DFT results

Task: estimate the PBEsol result for the point defect Ta_Hf in HZO in P-4m2 (1 in 4) (remark: doubtful: the moment doesn't fit the electron count, so bands are partly filled on this k-mesh).
Answer: total spin magnetic moment of the cell 0.716 Bohr magnetons and largest single-site spin moment (m_max) 0.495 Bohr magnetons

Q: What does LDA give for a neutral Te vacancy (next to 3 Ge and 3 Sc) in Sc2Ge2Te5 in P-3m1 (36-atom cell, from the pure elements) (remark: doubtful: it includes the strain energy of another functional's geometry)?
A: The E_form is 2.78 eV.